Task: estimate the r²SCAN on HSE06 geometries result for Rh on Sn's site in rutile SnO2 [P42/mnm] (charge +1, spin 1, about D2h symmetry, nucleus: Sn with 6 O at 2.05 to 2.10 Å, 3.2 Å from the atom with the most spin, mean of 2 alike) (remark: the isotropic part lacks core polarization).
Answer: a_iso(¹¹⁹Sn) 75.7 MHz and anisotropic ¹¹⁹Sn hyperfine coupling constant b (A∥ = a + 2b) 0.70 MHz

Task: estimate the r²SCAN-D4/SMD//B3LYP-D4 with no outer waters and a literature proton hydration energy result for [Sr(C4H4O6)(H2O)6] = [Sr(C4H4O6)(OH)(H2O)5]⁻ + H⁺ in aqueous solution (ligand, in any protonation state: L-tartrate) (remark: the same calculation in ωB97M-V/SMD missed its lab check; the method's mean absolute error on like measurements is 4.0 log units).
Answer: acid ionization constant (pK_a) at 25 °C 17.9

Task: estimate the optB86b-vdW result for a vdW bilayer of In2S3 with α-In2Se3-type layers stacked AbBcA BaCcB and their four-coordinate sides pointing away from each other (out-of-plane pressure of 2 GPa, stacking labeled bottom to top, anions in uppercase) (remark: not checked against measurements; a layer's own planes slip at some shifts, so it may keep its form only by symmetry).
Answer: perpendicular distance between facing atomic planes of neighbouring layers 2.625 angstrom, potential step ΔV (upper minus lower vacuum) 18.7 mV, interlayer shear phonon frequency with the layers treated as rigid 21.8 1/cm, rigid-layer compressional mode frequency 37.0 1/cm and difference in mean electrostatic potential at the atomic sites (upper layer minus lower) 18.1 mV

Q: What does HSE06 on r²SCAN+rVV10 geometries give for wurtzite AlN with O on 6.25% of the anion sites and compensating vacancies on 2.08% of the cation sites ((0001) film at -2% biaxial strain, Al47N45O3 cell, uniform polarization reversal through the layered hexagonal structure)?
A: The calculated E_g (at the transition state) is 5.1 eV.

Task: estimate the rev-vdW-DF2//r²SCAN+rVV10 result for the etch step *AlCl2 + HCl(g) → *AlCl2-Cl + H (on 1 Cl) (HCl splitting its H-Cl bond; once the site has reacted with 2 HCl) on pristine α-Al2O3(1-102) (1.22 nm² surface cell) (remark: not checked against measurements).
Answer: adsorption energy ΔE_ads of the unreacted species (more negative = more strongly bound) -0.65 eV

Q: What does PBEsol on r²SCAN geometries give for substitutional bismuth on an tantalum site in a-Ta50N32O18 (averaged over sites) (remark: not checked against measurements; a learned potential made the glass; some hops end in hardly any well; only 2 sites gave a value; sites were chosen for an easy hop of the host's atom)?
A: The migration energy for exchange with a neighbouring Ta vacancy is 0.93 eV.

Q: What does DLPNO-CCSD(T)/CBS//B3LYP-D4 plus ωB97M-V/SMD solvation give for hydrolytic Si–Cl bond cleavage by aqueous acid (H3O⁺) in the Si(SiH3)3–Cl cluster model of halogen-etched Si (no further explicit solvent waters, etchant at 1 M, direct pathway, no adduct) (remark: this method missed its lab check; the change with temperature is unreliable; with so few waters the barrier may be far off)?
A: The decadic logarithm of the Eyring–Polanyi rate per bond in s⁻¹ at 80 °C with etchant at 1 mol dm⁻³ is -18.0 and the decadic logarithm of the Eyring–Polanyi rate per bond in s⁻¹ at 160 °C with etchant at 1 mol dm⁻³ is -13.3.

Q: What does DD-r²SCAN give for the Nb_{Zr}–C_{O} center in monoclinic zirconia [P21/c, No. 14] (most stable configuration of each charge state) (remark: its two charges lie on unlike sites or axes; not checked against measurements)?
A: The charge-state transition level (-1/+3) referenced to the VBM is 3.08 eV, the ∂(ε(+3/-1) − E_VBM)/∂P is 5 meV/GPa and the pressure derivative of the (+3/-1) level depth below the conduction-band minimum is -3 meV/GPa.

Task: estimate the B2GP-PLYP-D3(BJ)//ωB97X-D3(BJ) result for gas-phase dissociative attachment (e + BH2(NiPr2) → NiPr2 + BH2⁻) (remark: not checked against measurements; a ground state's spin is unsure).
Answer: thermochemical onset at 0 K 5.37 eV

Q: What does ωB97X-D3(BJ) give for Pt(CH3)2 + HBr → PtH(CH3)2Br (gas phase, oxidative addition)?
A: The net charge on the Pt atom in reactant 1 by Hirshfeld partitioning is 0.17 e, the length of the reacting Br–H bond in the second reactant is 1.42 angstrom, the Mayer bond order (MBO) of the reactive Br–H bond in the second reactant is 0.99 and the Hirshfeld charge of the bromine atom in the second reactant is -0.10 e.

Q: What does HSE06-D3(BJ)//r²SCAN+rVV10 give for the etch step *OH + *OH → *O + H2O(g) (H2O forming from OH and a neighbouring OH; once the site has reacted with 2 HF) on bare WZ ZnO (10-10) surface (1.34 nm² surface cell) (remark: not checked against measurements; other bonds change too; the initial surface may have a lower form)?
A: The reaction energy (to the separated products, at the best site found) is 1.58 eV.

Q: What does rev-vdW-DF2 with HSE06 band edges give for the point defect La_{Zn} in ordered ZnSe0.25S0.75 [P-43m, No. 215] (ordered compound, μ_i set to the pure elements) (remark: not converged with the cell's size; not checked against measurements)?
A: The formation energy with the Fermi level at midgap is -1.33 eV and the lowest-formation-energy charge state at midgap is 1 e.

Task: estimate the RPBE//rev-vdW-DF2 result for the reaction SiBr3I* → SiBr2I* + Br* on Si-terminated HfSi(210) (axes b < c < a) (remark: an adsorbate has partly split; a pose with a barely broken bond is lower; a lower path, on which other bonds change too, may exist; the barrier may be too low, as DFT didn't follow the whole path; it probably has a faster way to split).
Answer: forward activation barrier from the adsorbed reactant 0.27 eV

Q: What does r²SCAN+rVV10 on r²SCAN geometries give for germanium interstitial in amorphous Zr2Al2O7 (in charge state +3, E_F = (E_VBM + E_CBM)/2, averaged over the most favourable site per cell) (remark: not checked against measurements; a learned potential made the glass)?
A: The E_sol (ref. bulk Ge) is 1.92 eV and the formation energy with μ_Ge set to the energy of an isolated Ge atom is -2.14 eV.

Task: estimate the RPBE//rev-vdW-DF2 result for H2 dissociation (H2* → 2 H*) on Ru(0001) with 2.9 preadsorbed PF3 per nm² (surface cell area 1.02 nm²).
Answer: forward activation barrier from the adsorbed reactant 0.05 eV, reverse activation energy relative to the separately adsorbed products 0.67 eV, saddle-point energy with respect to the gaseous reactant -0.23 eV and change in apparent activation energy relative to the clean surface, both measured from the gas phase 0.02 eV

Q: What does r²SCAN-D4/SMD//B3LYP-D4 give for aqueous H2O2 oxidizing the Si-Si bond of the silicon model cluster SiH3-SiH3 (no further explicit waters, etchant at 1 mol/L, one-step oxidation) (remark: this method missed its lab check; the change with temperature is unreliable; another saddle is lower in this method)?
A: The decadic logarithm of the Eyring–Polanyi rate per bond in s⁻¹ at 80 °C with etchant at 1 mol dm⁻³ is -10.7.

Task: estimate the r²SCAN-D4/SMD//B3LYP-D4 result for the aqueous oxidation of the Ge-H bond of Ge(GeH3)3-H (a cluster model of germanium) by H2O2 with HF (3 further explicit waters, etchant at 1 mol/L, its parts already together, one-step oxidation) (remark: this method missed its lab check; B3LYP-D4 and ωB97M-V disagree, so the saddle may be misplaced; ωB97M-V's barriers for Ge and SiGe are far above those from measured etch rates).
Answer: activation free energy at 25 °C (largest rise from the reactants or any earlier minimum) 74.0 kJ/mol and log10 of the per-bond transition state theory rate in s⁻¹ at 25 °C with 1 M preformed etchant complex -0.2

Q: What does DFT-PBEsol give for rutile TiO2–SnO2 with (100) superlattice ordering (cation planes per layer: 7/1, stress: 0, space group: P2, axes: ideal rutile) (remark: not checked against measurements; the rutile cell can't hold a distortion that may lower it; functionals disagree on whether it's polar; the cell is polar, so this may be a frozen ferroelectric's response; undoped rutile TiO2 comes out much too soft)?
A: The ionic polarisation using formal charges is 11.7 μC cm⁻².

Task: estimate the rev-vdW-DF2 result for AlCl3* → AlCl2* + Cl*, Al/Sc-terminated Al3Sc(111), 2.5 Me-amd nm⁻² precoverage (2.03 nm² cell, Me-amd: N,N'-dimethylacetamidinate) (remark: the saddle has no imaginary mode on a rigid slab; the layer rearranges into a higher form than its reference, and a lower one may exist).
Answer: Al-Cl separation at the saddle point for the dissociating bond 3.31 angstrom, transition-state net Bader charge of the adsorbate -1.47 e and ZPVE correction to the forward barrier height -0.02 eV

Q: What does RPBE molecular dynamics give for one impact of a neutral 25 eV Ar atom on amorphous SiO2 with 4.1 Si-CH3 per nm² (incident along the normal, aimed at a point 0.1 Å from the middle of the widest gap between the top atoms, on a line that passes 1.83 Å from O 1.7 Å below the top and 1.53 Å from O 2.5 Å below the top, slab at 0 K) (remark: not checked against measurements; one trajectory, not a mean; a learned potential made the glass)?
A: The number of broken bonds remaining in the slab is 0.00.

Q: What does HSE06 ΔSCF on r²SCAN+rVV10 geometries give for an F atom (bonded to C, and to Al of the surface; F-C 1.43 Å, F-surface Al 1.97 Å) of intact adsorbed hexafluoroacetylacetone (enol) on bare AlN(10-10) (coverage 1.08 per nm²) (remark: not checked against measurements; at best metastable, as a reacted form is lower)?
A: The core-level F 1s binding-energy shift relative to F bonded to C in gaseous Hhfac, a mean over 3 such atoms is -0.65 eV.

Task: estimate the rev-vdW-DF2 result for an ordered monolayer of the phosphonic acid C4H11O3P (R-PO(OH)2 → RPO3H* + H*, R = butyl, H* on a surface anion) on uncoated rutile-phase GeO2(110) (surface density 2.8 molecules per nm², 1 in each cell) (remark: this kind of calculation missed its lab check; sensitive to the slab's thickness; such tilts were far too large).
Answer: cant angle of the chains from the surface normal 69 degrees

Q: What does DFT-PBEsol give for diffusion of the pair of substitutional O and a vacancy on N sites along the Σ11 (113)[1-10] symmetric tilt grain boundary in rock-salt TiN (remark: not checked against measurements)?
A: The segregation energy relative to the same defect in bulk TiN (negative = favourable) is -0.97 eV.

Q: What does DFT (LDA) give for polar orthorhombic HfO2 (space group Pca2_1) with 6.25% of the cations replaced by Ba and 6.25% by W (fully relaxed, one Hf28Ba2W2O64 special quasirandom structure (SQS), single-domain, x_1 along the long axis and x_3 along P, with P referenced to fluorite) (remark: not checked against measurements)?
A: The elastic stiffness C11 is 348 GPa, the elastic stiffness C22 is 373 GPa, the elastic stiffness C33 is 348 GPa, the elastic stiffness C23 is 142 GPa, the elastic stiffness C13 is 118 GPa and the elastic stiffness C12 is 151 GPa.

Q: What does RPBE on r²SCAN+rVV10 geometries give for a hexagonal wurtzite Al0.67Sc0.33N(0001) slab between the Ti-terminated (111) surfaces of two TiN electrodes shorted together (8 cation planes thick, ordered alloy with zigzag chains of the rarer cation, rock-salt TiN strained to fit the film, abrupt single-domain model, polarized from bottom to top, with one added H atom in the bottom electrode, one per 55 Å², neutral cell) (remark: not checked against measurements; the electrode is strained by up to 5.6%)?
A: The formation energy of the added H, relative to H2 at 0 K, uncorrected is 2.70 eV.

Q: What does DFT-r2SCAN give for MgZnO2 (Pmc21) with Mo on 6.25% of the Mg sites (1.3×10²¹ cm⁻³) (ordered alloy, periodic array of neutral dopants, at the undoped r2SCAN lattice, site symmetry 1, no spin-orbit coupling) (remark: the same calculation in HSE06 missed its lab check; another form is close in energy, and other methods may prefer it)?
A: The calculated band-gap change ΔE_g for jellium electron doping of the pure host to the same carrier concentration is -0.030 eV, the blue shift of the absorption edge of the undoped host at the same electron concentration in jellium is 1.085 eV, the optical effective mass of the undoped host with the same number of electrons added in a jellium background is 0.505 mₑ and the unscreened plasma energy ħω_p of the undoped host at the same electron density in jellium is 1.90 eV.

Task: estimate the DFT-r2SCAN result for V solute in tantalum disilicide [P6222, No. 180] (chemical potentials bounded by the elemental phases or spontaneous vacancy formation, competing compounds not considered) (remark: not checked against measurements).
Answer: Q_int (equilibrium, Ta-rich, from the most stable site) 4.94 eV and Q_int (equilibrium, Si-rich, from the most stable site) 6.32 eV

Q: What does DD-PBE0 on HSE06 geometries give for the Ta_{Hf}–Si_{Hf} center in ferroelectric orthorhombic hafnium oxide (charge -2, spin 1/2, about C1 symmetry, nucleus: O with 3 Hf at 2.09 to 2.25 Å and 1 Ta at 2.21 Å, 2.21 Å from the atom with the most spin) (remark: the electron may be partly the host's own)?
A: The isotropic ¹⁷O hyperfine constant A_iso is 0.45 MHz, the anisotropic ¹⁷O hyperfine coupling constant b (A∥ = a + 2b) is -3.99 MHz, the ¹⁷O C_Q is -1.73 MHz and the local spin population from Voronoi analysis is 0.037 electrons.

Q: What does optB88-vdW//rev-vdW-DF2 give for WOCl4 on silicon-terminated tetragonal WSi2(112) with a pre-existing CH3 coverage of 4.8 per nm² (surface cell area 1.24 nm²) (remark: the same calculation in rev-vdW-DF2 missed its lab check on clean surfaces; includes a transfer of charge that depends on the cell, and is probably overstated)?
A: The adsorption energy E_ads (negative = bound) is -0.98 eV.

Q: What does HISS give for the nitrogen-vacancy–hydrogen complex near the interface of Si3N4-capped polar GaN (3.9 Å inside GaN from interface 1, Si3N4/GaN on the (0001) Ga face) (remark: one site in one model; not checked against measurements)?
A: The E_bind of H (isolated-atom reference, positive = stable against loss of the atom), same charge +1 with and without the atom is 1.46 eV, the E_bind of H (isolated-atom reference, positive = stable against loss of the atom), same charge 0 with and without the atom is 2.52 eV, the E_bind of H (isolated-atom reference, positive = stable against loss of the atom), same charge -1 with and without the atom is 1.91 eV and the H binding energy E_b (free-atom reference, positive if bound, E_F at the GaN CBM) is 2.11 eV.

Task: estimate the r²SCAN ΔSCF on r²SCAN+rVV10 geometries result for a C atom (bonded to 3 H and C; one of 2 alike) of intact adsorbed HNEt2 on adsorbate-free Cu (111) facet (θ = 1.14 nm⁻²) (remark: not checked against measurements; the hole is probably overscreened in this small cell).
Answer: core-level C 1s binding-energy shift (relative to C bonded to 3 H and C in gaseous HNEt2, after adding the adsorbate-free surface's work function) -0.73 eV and final-state (screening) part of the C 1s shift (relative to C bonded to 3 H and C in gaseous HNEt2, after adding the adsorbate-free surface's work function) -2.12 eV

Q: What does B3LYP-D4/C-PCM give for the first transition state in the aqueous cleavage of the Si-H bond of Si(OH)3-H by HF with H3O⁺ (3 further explicit waters, etchant at 1 mol/L, its parts already together, associative path; at this point: Si-F forms and H transfer)?
A: The Si–H(leaving group) distance is 1.460 angstrom, the modulus of the imaginary frequency ω_i is 245 1/cm, the Si···F distance for the bond being formed is 2.181 angstrom and the angle between the forming bond and the leaving-group bond is 76 degrees.